Calculated properties

compound  space group  theory  result
intermetallic Ca2MgNiGa6  P-3m1  r²SCAN  resistivity times mean free path along worst axis 19.5 ×10⁻¹⁶ Ω m²
intermetallic Ni5Cu4  I4/mmm  r²SCAN  mean Bader charge (Ni) -0.02 e; mean Bader charge (Cu) 0.03 e
barium bismuth oxide (Ba2Bi2O5)  P21/c  GW (G0W0@r²SCAN)  calculated least direct gap 3.43 eV; quasiparticle weight at valence top 0.76; quasiparticle weight at conduction bottom 0.81; calculated band gap with spin-orbit coupling 3.23 eV; calculated least direct gap with spin-orbit coupling 3.29 eV
cesium sodium palladium hydride (CsNaPdH2)  I4mm  r²SCAN shifted to the HSE06 gap  refractive index at 589 nm (across c) 3.35; refractive index at 589 nm (along c) 2.09
copper titanium telluride (CuTiTe2)  P21/m  r²SCAN  sizes of spin moments (with spin-orbit coupling, Ti) 0.91 μB; net spin moment (with spin-orbit coupling) 1.02 μB per formula unit
gallium titanium selenide (GaTi5Se8)  P1  HSE06  calculated band gap 0.43 eV
cobalt rhodium arsenide (CoRhAs6)  C2/m  r²SCAN  bulk modulus 125 GPa
strontium manganese oxide (Sr16Mn8O29)  P1  r²SCAN+U  elastic constant (C11) 224 GPa; elastic constant (C12) 73.2 GPa; elastic constant (C13) 72.0 GPa; elastic constant (C22) 193 GPa; elastic constant (C23) 66.9 GPa; elastic constant (C33) 188 GPa